Computed values

Li6SbBi (space group R-3m), +1% biaxial strain in the (0001) plane; PBEsol (remark: without LO-TO splitting); highest zone-center phonon 410 cm-1
NbSiC$_2$ (space group P3m1); r2SCAN; formation energy 0.0 eV/atom
YScO$_3$ (space group P3m1); PBEsol; hole mass (harmonic mean over directions) 0.878 m_e
AlB$_5$N$_6$ (space group P3m1); r2SCAN+D3(BJ)-ATM+SOC; density of states within about 0.4 eV of the Fermi level 0.105 states/eV per atom
Sc$_2$MgO$_4$ (space group R3m); PBEsol; density 3.499 g/cm³; mean distance to the nearest neighbour 2.015 Å; lattice constant a 3.383 Å; lattice constant c 25.60 Å; mean distance from the Mg site to its 4 nearest neighbours 1.998 Å
Ti$_2$HgN$_2$ (space group P4mm); PBEsol (remark: doubtful: it relaxed to a cell whose proportions differ from the given one's by over 8%); density of states within about 0.2 eV of the Fermi level 0.418 states/eV per atom
Au4SnSb (space group R3), at 8 GPa; PBE; volume 20 Å³/atom
cubic AlP, (001) plane strained biaxially by +2%; PBE+D3; mean electronic relative permittivity 8.170; long-wavelength refractive index (mean over directions) 2.858; birefringence (extraordinary less ordinary index) -0.037 [lab value: unstrained AlP (F-43m): electronic permittivity 7.56; unstrained AlP (zincblende, F-43m): refractive index 3 (at 500 nm)]
Be$_4$I$_5$Br$_3$ (space group P1), (001) plane strained biaxially by -0.5%; HSE06@PBE; calculated smallest direct gap 5.376 eV
Cu$_2$Sb$_3$Sn (space group Amm2), at 1.5 GPa; r2SCAN; volume 23 Å³/atom
Zn5Se4Te (space group I-4m2), +3% shear strain between [110] and [001]; r2SCAN; hole mass (harmonic mean over directions) 0.325 m_e; energy relative to the unstrained cell 2.579 meV/atom; shear stress 1.180 GPa
Cd$_2$Ga$_2$O$_5$ (space group P-3m1), at 2 GPa; LDA (remark: without LO-TO splitting); highest zone-center phonon 543 cm-1
Sc$_2$InAlO$_6$ (space group R3); PBEsol; calculated smallest direct gap 3.795 eV
Zn$_2$HfGeO$_6$ (space group R3); PBEsol; electron effective mass 0.30 m_e
tetragonal Sr$_2$MgWO$_6$, at 20 GPa; mBJ (remark: doubtful); hole mass (harmonic mean over directions) 2.259 m_e
Pb$_2$ZrHfSe$_6$ (space group Cm); rSCAN; volume 32 Å³/atom
Fe$_6$TeSe$_5$ (space group R3), at 4 GPa; LDA; magnetic moment 0.0 μB/atom
ZnTeMoO6, sheet, on the lattice of CdTeMoO6; PBEsol; ionization potential 7.9 eV
CdSnI4, sheet, on the lattice of PbSnI4; SCAN; electron affinity 4.0 eV
FePSe$_3$ (space group R-3); vdW-DF-cx (remark: doubtful); density of states within about 0.2 eV of the Fermi level 0.642 states/eV per atom
CdZn$_4$Te$_5$ (space group I-4m2); PBE+D4 (remark: doubtful: it includes the strain energy of another functional's geometry); formation energy -0.4 eV/atom
SnPtSe2S2, sheet, +4.5% biaxial strain in its plane; HSE06@PBE (remark: doubtful: the step to a band edge, which was taken from another method's bands, may not hold here); calculated band gap 1.7 eV
CoNi$_3$Si$_8$ (space group P4/mmm); LDA; volume 13 Å³/atom
CsSbO$_2$ (space group C2/c); PBE (remark: doubtful); hole mass (harmonic mean over directions) 3.134 m_e
PtSiC (space group F-43m); PET-OMat-S (machine-learned potential); elastic constant C11 116.2 GPa; elastic constant C12 201.0 GPa; elastic constant C44 -164.8 GPa
SnGe (space group P3m1); PBE; volume 30 Å³/atom
AlB$_2$P$_3$ (space group P-3m1); PBE+D3(BJ); calculated band gap 0.0 eV
AlYO3 (space group P3m1); MACE-MPA-0 (machine-learned potential) (remark: doubtful: it relaxed to a cell whose proportions differ from the given one's by over 8%); elastic constant C44 25.98 GPa; Poisson's ratio (Hill average) 0.277; longitudinal speed of sound in a polycrystal 5.820 km/s; transverse speed of sound in a polycrystal 3.232 km/s; elastic Debye temperature 454.8 K [lab value: AlYO3 (perovskite structure, Pnma): longitudinal speed of sound 8.12 km/s (polycrystal), transverse speed of sound 4.57 km/s (polycrystal)]
HfSnO4 (space group P-4m2); HSE06@PBE; calculated band gap 3.2 eV
HfPt$_2$SSe$_5$, 2D sheet, uniaxial strain of +1% parallel to the shortest primitive vector; PW91; calculated band gap 0.8 eV
Na$_2$BiVO$_6$ (space group R3); HSE06; calculated band gap 1.9 eV
HfNbSe$_4$ (space group R-3m), at 6 GPa; r2SCAN; density of states within about 0.2 eV of the Fermi level 0.665 states/eV per atom